{"formula": "Y2PdAg", "sg": "Fm-3m", "xc": "PBEsol+DMFT", "calculated band gap [eV]": 0.00}
{"formula": "Au2CdI4", "sg": "P-42m", "xc": "rSCAN", "calculated band gap [eV]": 1.25}
{"formula": "Ba3OS2", "sg": "P-3m1", "case": "+1.6% axial strain in the [1-100] direction", "xc": "HSE06", "calculated band gap [eV]": 3.05}
{"formula": "Ga5Al3P5As3", "sg": "P3m1", "xc": "HSE06", "calculated band gap [eV]": 1.92}
{"formula": "Sc2GeSe", "sg": "R-3m", "case": "+1.12% [0001]/[1-100] shear strain", "xc": "HSE06", "calculated band gap [eV]": 0.00}
{"formula": "MgHgZn3Te5", "sg": "R3m", "xc": "HSEsol", "calculated band gap [eV]": 1.21}
{"formula": "CaInICl2", "sg": "Cmc2_1", "xc": "DD-PBE0", "calculated band gap [eV]": 4.42}
{"formula": "Ba2Lu2O5", "sg": "P4/mmm", "case": "P = 8 GPa", "xc": "vdW-DF-cx", "calculated band gap [eV]": 1.76}
{"formula": "ScCd3AlO6", "sg": "R3m", "case": "at 16 GPa", "xc": "HSE06", "calculated band gap [eV]": 2.07}
{"formula": "Hg5S2Se3", "sg": "Imm2", "xc": "LDA", "calculated band gap [eV]": 0.00}
{"formula": "HfTe", "sg": "P-6m2", "case": "P = 8 GPa", "xc": "WC", "calculated band gap [eV]": 0.00}
{"formula": "ScInAl2N4", "sg": "C2/m", "case": "+2% (001) biaxial strain", "xc": "TASK", "calculated band gap [eV]": 2.69}
{"formula": "Ir2InPb", "sg": "P4/mmm", "case": "on the lattice of Ir2InGa", "xc": "WC", "calculated band gap [eV]": 0.00}
{"formula": "LaCoNiAs2", "sg": "I-4m2", "case": "-3% axial strain in the [001] direction", "xc": "GGA-PBEsol", "calculated band gap [eV]": 0.00}
{"formula": "Ba2TaSnO6", "sg": "P4/mmm", "case": "+0.75% axial strain in the [110] direction", "xc": "TM", "calculated band gap [eV]": 0.00}
{"formula": "Hf3ZrGa2C2", "sg": "P3m1", "xc": "MS-B86bl", "calculated band gap [eV]": 0.00}